Formula, System, Functional, Remark, out-of-plane polar off-centering of cations relative to anions in cation plane 2 [Å], out-of-plane polar off-centering of cations relative to anions in cation plane 3 [Å], out-of-plane polar off-centering of cations relative to anions in cation plane 4 [Å], out-of-plane polar off-centering of cations relative to anions in cation plane 5 [Å], out-of-plane polar off-centering of cations relative to anions in cation plane 6 [Å], out-of-plane polar off-centering of cations relative to anions in cation plane 7 [Å]
shorted metal-ferroelectric-metal structure of Pca2_1 HfO₂(001) with Zr(0001) as top and bottom electrodes, "8 cation planes thick, hcp Zr strained to fit the film, abrupt single-domain model, polarization counted from cubic fluorite, planes counted from the interface that the polarization points away from", r2SCAN+rVV10, not checked against measurements; the electrode is strained by up to 7.1%; an electrode reconstructed, 0.30, 0.30, 0.30, 0.30, 0.30, 0.30